- Ag2CuIBr2 (Cmc21): r2SCAN+rVV10 nearest-neighbour bond length d(Cu–Br) 2.44 Å, nearest-neighbour bond length d(Cu–I) 2.57 Å, nearest-neighbour bond length d(Ag–Br) 2.67 Å